r2SCAN run on trigonal Ti₂Ta₅Ge₂C₆ (No. 164) finished: E_form = -0.7 eV atom⁻¹
r2SCAN+rVV10 run on SnSi2O6 (P-1) finished: E_form = -2.6 eV atom⁻¹
r2SCAN run on tetragonal Mn₁₂Tl₃Al₁₄ (No. 123) finished: E_form = -0.2 eV atom⁻¹
r2SCAN run on orthorhombic Mg₂ZnBeTe₄ (No. 31) finished: E_form = -0.8 eV atom⁻¹
r2SCAN run on tetragonal WIr₄Pb (No. 139) finished: E_form = -0.1 eV atom⁻¹
rev-vdW-DF2 run on tetragonal Sr₄Sm₄Ga₃AlO₁₆ (No. 99) finished: E_form = -3.0 eV atom⁻¹
r2SCAN run on Na8HfGe4Se12 (P2) finished: E_form = -1.0 eV atom⁻¹
r2SCAN run on tetragonal TiMnIrAl (No. 119) finished: E_form = -0.7 eV atom⁻¹